Within PBEsol, LaCuSb2(100) surface [P4/nmm, No. 129] (4.3 Å thick film) is found to have a density of states within about 0.2 eV of the Fermi energy of 0.437 states/eV per atom.
Within PBE, a Zn substitutional on Si (next to 2 Si, 4 Ti and 3 Zr) in ordered Zr0.5Ti0.5Si [P21/m, No. 11] (doped with 6.25% zinc, biaxially strained by +1% in the ordered crystal's own (100) plane) is found to have a length of lattice vector a of 5.175 Å, a lattice constant b of 3.761 Å, a c-axis length of 6.879 Å, an average of the 9 shortest interatomic distances from the doping site of 2.710 Å and a relative change in volume per atom of 0.369 %.
wurtzite Si0.5Ge0.5(10-10) surface (6.8-Å-thick slab passivated with hydrogen) was studied in r²SCAN, where its film thickness t between the outermost non-hydrogen atom centers equals 4.437 Å and its minimum pair distance r_min (H atoms omitted) equals 2.385 Å.
Within LDA, a P substitutional on O (1-fold site) in magnesium metavanadate [Amm2, No. 38] (1 out of 24) is found to have a total magnetic moment per cell of 1.007 μB and a maximum local spin moment of 0.797 μB.
An atomically thin sheet of CdZnCl2Br2 [Cm, No. 8] (layer number N = 1) was studied in r²SCAN+D3(BJ), where its hole effective mass m_h* harmonically averaged over directions equals 0.893 m_0.
Within PBEsol, a (001) surface slab of CoRu (thickness ≈ 12 Å) is found to have a density of states within about 0.2 eV of the Fermi energy of 1.432 states/eV per atom, an electron spin polarization in an energy window around E_F of -0.73 % and a maximum local spin moment of 1.274 μB.
Within PBEsol, Al3In3S7 [Pm, No. 6] is found to have a volumetric mass density of 3.971 g/cc, a mean NN distance of 2.421 Å, a length of lattice vector a of 8.981 Å, a lattice constant b of 3.657 Å, a c-axis length of 16.70 Å and a lattice parameter β (conventional cell) of 97.65 deg.
In3Ga3S2Se4 [Cm] was studied in PBE+D3(BJ), where its length of lattice vector a equals 16.28 Å, its lattice constant b equals 3.835 Å, its c-axis length equals 11.99 Å, its volumetric mass density equals 5.018 g/cc, its mean NN distance equals 2.485 Å and its lattice parameter β (conventional cell) equals 124.4 deg.